First-principles data

strontium interstitial in amorphous Si3N4, mean over the most stable site of each cell
functional: DD-PBE0 on r²SCAN geometries
remark: not checked against measurements; a learned potential made the glass; the guest binds to a flaw of the glass in some cells; a charge between them is left out, as it didn't stay on the guest
transition level ε(2+/0) measured from the VBM: 2.36 eV

zinc-blende Ge0.5Si0.5, substitutional tantalum on the germanium site (TaGe)
functional: DFT-HSE06
remark: spin-orbit coupling matters here, and is left out; less sure for a partly filled d or f shell
acceptor ionization energy (0/-): 0.55 eV
transition level ε(0/-) measured down from the CBM: 0.55 eV

W adatom on freestanding monolayer 2H-WSe2 under 2% biaxial tensile strain
functional: r²SCAN+rVV10
remark: the same atoms are lower as another defect; such values missed their lab check
transition level ε(-/2-) measured from the VBM: 1.93 eV
transition level ε(-/2-) measured down from the CBM: -0.47 eV
(-1/-2) transition level referenced to vacuum: -3.51 eV

aluminum nitride (AlN), substitutional vanadium on the aluminum site
functional: DFT-HSE06
remark: less sure for a partly filled d or f shell; the host's gap may be too narrow; this method missed its lab check
transition level ε(2+/+) measured from the VBM: 1.32 eV
transition level ε(2+/+) measured down from the CBM: 4.27 eV
transition level ε(+/0) measured from the VBM: 2.32 eV
donor ionization energy (+/0): 3.28 eV
acceptor ionization energy (0/-): 4.65 eV
transition level ε(0/-) measured down from the CBM: 0.95 eV

Mo on Hf's site in free-standing monolayer 1T-HfS2
functional: rev-vdW-DF2
remark: such values missed their lab check
acceptor ionization energy (0/-): 0.65 eV
transition level ε(0/-) measured down from the CBM: 0.58 eV
(0/-1) transition level referenced to vacuum: -5.87 eV

zirconium dioxide (ZrO2) in Pca2_1, substitutional copper on the zirconium site (CuZr)
functional: r²SCAN with HSE06 band edges
remark: less sure for a partly filled d or f shell; the carriers may be the host's own; a charge may not be stable; the host's gap may be too narrow; this method missed its lab check
transition level ε(4+/3+) measured from the VBM: 0.64 eV
transition level ε(4+/3+) measured down from the CBM: 4.86 eV

hafnon (hafnium silicate), missing silicon atom (VSi), total spin moment of 1 μB in the -1 charge state and 2 μB in the -2 charge state, with a metastable structure in the -2 charge state
functional: DD-r²SCAN
remark: one charge is never the lowest (negative U)
transition level ε(-/2-) measured from the VBM: 6.83 eV
transition level ε(-/2-) measured down from the CBM: 1.76 eV

beta-silicon nitride in P6_3/m, substitutional magnesium on the silicon site (MgSi), most stable configuration of each charge state
functional: DD-r²SCAN
remark: not checked against measurements
transition level ε(-/2-) measured from the VBM: 2.00 eV
pressure coefficient of the (-1/-2) charge transition level with respect to the valence band edge: 1 meV/GPa
d(EC − ET)/dp, -1/-2 level: 13 meV/GPa

4H-silicon carbide, tantalum interstitial (Ta_{i})
functional: DFT-HSE06
remark: a lower state may be missing; spin-orbit coupling matters here, and is left out; less sure for a partly filled d or f shell; a charge may not be stable; the host's gap may be too narrow; this method missed its lab check
transition level ε(4+/3+) measured from the VBM: 0.26 eV
transition level ε(4+/3+) measured down from the CBM: 2.88 eV

monoclinic hafnia, interstitial hafnium (Hf_{i}), spin state with total moment 0 μB for defect charge +4 and 1 μB for defect charge +3
functional: HISS
remark: an unsure charge correction; this method missed its lab check
transition level ε(4+/3+) measured from the VBM: 3.85 eV
transition level ε(4+/3+) measured down from the CBM: 2.73 eV

W adatom on freestanding monolayer 2H-WS2 under 2% biaxial tensile strain
functional: DFT-HSE06
remark: the same atoms are lower as another defect; such values missed their lab check
transition level ε(+/0) measured from the VBM: 0.42 eV
donor ionization energy (+/0): 1.46 eV
(+1/0) transition level referenced to vacuum: -5.61 eV

tetragonal germania, substitutional nitrogen on the oxygen site (NO)
functional: DD-RSH-CAM
remark: the host's gap may be too wide; this method missed its lab check
transition level ε(+/0) measured from the VBM: 0.86 eV
donor ionization energy (+/0): 4.38 eV
acceptor ionization energy (0/-): 3.41 eV
transition level ε(0/-) measured down from the CBM: 1.83 eV